Computed values

Compound & Symmetry & System & Theory & Remark & Result \\
\hline
SrBON(001) surface & P2$_1$/c & outermost layer O, subsurface O and Sr$_2$B$_2$N & DFT-r2SCAN & - & calculated surface band gap 3.06 eV \\
molybdenum disulphide & P6$_3$/mmc & N dopant on a S site, in the growth that favours it most & r2SCAN+rVV10 with HSE06 band edges & The perfect crystal gains by a distortion that a defect or a carrier set off in another calculation, so it is probably unstable at 0 K, and these numbers are for the undistorted form & energy of defect formation with the Fermi level at the gap centre 1.36 eV \\
Bi$_2$CoO$_3$(SO$_4$) & Pbcm & (100) facet, outermost layer half a plane of O, subsurface S, half a plane of O and 2 O, from the bulk band edges & DFT-HSE06 & - & VBM depth below vacuum 8.0 eV \\
ZrIr$_3$B$_4$(11$\bar{2}$0) surface & P6$_3$/m & outermost layer B, subsurface half a plane of Ir, half a plane of B and 2 Ir & DFT-r2SCAN & - & electron work function 5.0 eV \\
beta-gallium(III) oxide & - & Zn–Zr complex (Zn$_\text{Ga}$–Zr$_\text{Ga}$) & DFT-HSE06 & - & pairing energy (Fermi level at the host's own trapped hole's level, > 0 is attractive) -0.25 eV; pairing energy (Fermi energy at mid-gap, > 0 is attractive) 0.56 eV; pairing energy (Fermi energy at the conduction band edge, > 0 is attractive) 0.56 eV; pairing energy (neutral defects, > 0 is attractive) 3.76 eV \\
MgScRhO$_4$(001) surface & Imma & outermost layer half a plane of Mg, subsurface Rh$_2$O$_4$, from the bulk band edges & DFT-r2SCAN & - & VBM depth below vacuum 4.0 eV \\
germanium disulfide & I$\bar{4}$2d & Co dopant on a Ge site & DFT-HSE06 & - & transition level ε(2−/3−) measured from the VBM 3.46 eV; transition level ε(2−/3−) measured down from the CBM 0.24 eV \\
angelellite (Fe$_4$O$_3$(AsO$_4$)$_2$) & - & (1$\bar{1}$1) facet, outermost layer O, subsurface FeO, from the bulk band edges & DFT-HSE06 & - & VBM depth below vacuum 8.7 eV \\